Task: estimate the r²SCAN+rVV10 result for substitutional Fe on the Ni site (Fe(Ni)) in nickel germanide (NiGe) in P4/nmm, tetragonal (1 in 16).
Answer: density of states within about 0.4 eV of the Fermi level 0.276 states/eV per atom

Task: estimate the r²SCAN result for the strontium chromium molybdenum oxide Sr₄CrMoO₈ in Cmmm, orthorhombic.
Answer: density of states within about 0.4 eV of the Fermi level 0.191 states/eV per atom, spin polarisation near the Fermi level 50.01 % and largest spin moment on one atom 2.365 μB